Computed values

r²SCAN+rVV10 predicts that the rubidium dysprosium neptunium sulfide Rb₄Dy₃NpS₈ (#166) (remark: 4f levels left out) has a theoretical band gap with spin-orbit coupling of 0.75 eV.